DFT results

Crystal & Space group & Case & Functional & Result \\
\hline
ordered PbS₀.₇₅Se₀.₂₅ & R3̄m, rhombohedral & -4.5% biaxial strain parallel to (0001), zero out-of-plane strain & PBEsol & mean distance to the nearest neighbour 2.877 Å; shortest distance from Se to its first shell of neighbours 2.948 Å; longest distance from Se to its first shell of neighbours 2.948 Å \\
AlB₅As₆ & Pm, monoclinic & +3% biaxial strain parallel to (100), zero out-of-plane strain & rev-vdW-DF2 & mean distance to the nearest neighbour 2.148 Å; shortest distance from As to its first shell of neighbours 2.071 Å; longest distance from As to its first shell of neighbours 2.437 Å \\
baddeleyite (ZrO₂) & - & +1.5% biaxial strain parallel to (001), zero out-of-plane strain & PBE & mean distance to the nearest neighbour 2.112 Å; shortest distance from Zr to its first shell of neighbours 2.078 Å; longest distance from Zr to its first shell of neighbours 2.356 Å \\
MnFe₅ & P3̄m1, trigonal & +1.5% biaxial strain parallel to (0001), zero out-of-plane strain & PBEsol & mean distance to the nearest neighbour 2.402 Å; shortest distance from Mn to its first shell of neighbours 2.408 Å; longest distance from Mn to its first shell of neighbours 2.440 Å \\
RuFeCSe & - & sheet, on the lattice of RuFeCTe & PBEsol & mean distance to the nearest neighbour 2.119 Å; height between the outermost atoms 5.231 Å; mean distance from the Se site to its 6 nearest neighbours 2.648 Å \\
TiO2 & P42/mnm & on the lattice of ZrO2 & PBEsol & mean distance to the nearest neighbour 2.067 Å; mean distance from the Ti site to its 6 nearest neighbours 2.095 Å \\
NbWMo₂Se₈ & Pmm2, orthorhombic & +3% biaxial strain parallel to (010), zero out-of-plane strain & PBE+D3(BJ) & mean distance to the nearest neighbour 2.557 Å; shortest distance from W to its first shell of neighbours 2.553 Å; longest distance from W to its first shell of neighbours 2.560 Å \\
Pb₂TiSnO₆ & Pmm2, orthorhombic & [100]–[001] shear strain: +3.38% & PBEsol & mean distance to the nearest neighbour 2.023 Å; shortest distance from Pb to its first shell of neighbours 2.437 Å; longest distance from Pb to its first shell of neighbours 3.016 Å \\